First-principles data

Ba1 Ge1 in Cmcm, no. 63
functional: r2SCAN, from the optical spectrum
Drude plasma frequency: 1.85 eV

Cd2 Pd1 in Pnma, no. 62, wavelength: 747, thickness: 10
functional: r2SCAN, from the optical spectrum
Drude plasma frequency: 6.70 eV

Ag12 Al2 Cd3 Mg3 in R32, no. 155
functional: r2SCAN, from the optical spectrum
Drude plasma frequency: 4.26 eV

RbAu2 in Fd-3m
functional: r2SCAN, from the optical spectrum
Drude plasma frequency: 4.63 eV

Cu1 Pd1 Zn2 in Fm3̄m, no. 225
functional: r2SCAN, from the optical spectrum
Drude plasma frequency: 9.17 eV

TlPd2Te2 in I4/mmm, wavelength: 633, thickness: 10
functional: PBE, from the optical spectrum
Drude plasma frequency: 4.61 eV

MgPdP in P-62m
functional: r2SCAN, from the optical spectrum
Drude plasma frequency: 3.79 eV

Al1 Ba1 Pt1 in P2₁3, no. 198
functional: r2SCAN, from the optical spectrum
Drude plasma frequency: 3.08 eV